DFT results

When the (110) surface of Rb2In3 (I4/mmm) (ending in half a plane of Rb over In) is calculated with DFT-r2SCAN, the empty surface state depth below EC is 0.15 eV and the isotropic surface stress f (tensile positive) is 0.6 N/m.
We ran DFT-r2SCAN on the monoclinic La2O6RhSr (10-1) surface (P2_1/c) (outermost layer O, subsurface O, O and La) and found that its empty surface state depth below EC is 0.15 eV and its isotropic surface stress f (tensile positive) is 0.8 N/m.
When the (10-10) surface of K5AuP2 (P63/mmc) (ending in half a plane of K over K3AuP2) is calculated with r2SCAN+rVV10, the empty surface state depth below EC is 0.21 eV and the isotropic surface stress f (tensile positive) is 0.7 N/m.
We ran r2SCAN+U on the (210) surface of K2NaMoF6 (Fm-3m) (ending in half a plane of K2F2 over NaMoF4) and found that its empty surface state depth below EC is 1.82 eV and its isotropic surface stress f (tensile positive) is 0.3 N/m.